Computed values

With r2SCAN+rVV10, we obtain for Cs2LiScAs2 (space group Ibam) a magnitude of the Li quadrupole coupling constant of 0.106 MHz, a highest nuclear quadrupole resonance frequency of lithium of 0.055 MHz, a Vzz at the Sc nucleus of 3.04 ×10²¹ V/m², an EFG asymmetry parameter η at the Sc site of 0.90, a magnitude of the Sc quadrupole coupling constant of 16.2 MHz and a highest nuclear quadrupole resonance frequency of scandium of 3.16 MHz.
With DFT (r2SCAN), we obtain for RuPd7 (space group Fm-3m) a mean Bader atomic volume of ruthenium of 14.8 Å^3 and a mean Bader atomic volume of palladium of 14.9 Å^3.
Calculations on La3Ir2Cu4 (space group C2/m) with DFT (r2SCAN) yield an absorptive part of the interband relative permittivity at 0.5 eV of 69, an absorptive part of the interband relative permittivity at 0.75 eV of 42, an absorptive part of the interband relative permittivity at 1 eV of 28, an absorptive part of the interband relative permittivity at 1.25 eV of 20, an absorptive part of the interband relative permittivity at 1.5 eV of 20 and an absorptive part of the interband relative permittivity at 2 eV of 24.
Calculations on LTT La2NiO4 with r2SCAN+U yield an average Bader charge of La of 2.10 e, an average Bader charge of Ni of 1.26 e and an average Bader charge of O of -1.36 e.